Computed values

DFT (r2SCAN) predicts that Sr4Al6O12Se [I-43m] has a zz component of the Sr electric-field-gradient tensor in its principal axis system of 2.62 ×10²¹ V/m², an asymmetry parameter of the electric field gradient at Sr of 0.00, an absolute value of the nuclear quadrupole coupling constant of strontium of 19.3 MHz, a frequency of the uppermost Sr NQR line of 3.22 MHz, a zz component of the Al electric-field-gradient tensor in its principal axis system of 1.21 ×10²¹ V/m² and an asymmetry parameter of the electric field gradient at Al of 0.00.
DFT (r2SCAN) gives LiCaAlSi2 [I-4m2] a zz component of the Si electric-field-gradient tensor in its principal axis system of -3.53 ×10²¹ V/m² and an asymmetry parameter of the electric field gradient at Si of 0.44.